r2SCAN predicts that Nb_Ti at the (0001) I2 stacking fault in Ti in P6_3/mmc has a nearest-neighbor distance of Nb on the site nearest the fault plane of 2.903 Å, a shortest bond length of Nb in the bulk-like region away from the fault of 2.897 Å and a relaxation volume far from the fault of 1.2 Å^3.
PBEsol predicts that Mo-site Nb impurity at the mixed dislocation (b = 1/2⟨111⟩, character angle 71°) in Mo in Im-3m (1/2⟨111⟩(110) slip system, dislocation line along ⟨111⟩, one defect every 8.1 Å along the dislocation) has a Nb nearest-neighbour distance in bulk of 2.73 Å and a Löwdin atomic charge on Nb (bulk) of 0.05 e.
PBEsol gives Nb solute substituting for Au at the 60° dislocation with Burgers vector 1/2⟨110⟩ in Au in Fm-3m (1/2⟨110⟩(111) slip system, dislocation line along ⟨110⟩, one defect every 8.7 Å along the dislocation) a Nb nearest-neighbour distance in bulk of 2.85 Å and a Löwdin atomic charge on Nb (bulk) of -0.12 e.
r2SCAN predicts that Nb on Ru's site at the antiphase boundary on (110) in RuAl in Pm-3m (with a shift of 1/2[1-11], after sliding sideways from the ideal structure) has a nearest-neighbor distance of Nb on the site nearest the fault plane of 2.65 Å, a shortest bond length of Nb in the bulk-like region away from the fault of 2.764 Å and a relaxation volume far from the fault of 7.2 Å^3.
PBEsol gives Nb on Ir's site at the 1/2⟨110⟩ 60° dislocation in Ir in Fm-3m (Burgers vector 1/2⟨110⟩, line along ⟨110⟩, glide plane (111), one defect per 8.1 Å of line) a Nb nearest-neighbour distance in bulk of 2.68 Å and a Löwdin atomic charge on Nb (bulk) of 0.11 e.